Computed values

bcc Nb by PBEsol -> net spin moment 0.00 μB per atom
PdSc6Te2 (P-62m, hexagonal) by r2SCAN -> net spin moment 0.04 μB per atom